Calculated properties

With PBEsol ΔSCF on r2SCAN+rVV10 geometries, we obtain for a Se atom (bonded to 2 H, and to Ni of the surface) of intact adsorbed H2Se on bare NiAl(110) surface (coverage 1.08 per nm²) (remark: not checked against measurements; at best metastable, as a reacted form is lower) an E_B(Se 3d5/2) + Φ(adsorbate-free surface) − E_B(Se 3d5/2 of Se bonded to 2 H in gas-phase H2Se) of -1.48 eV.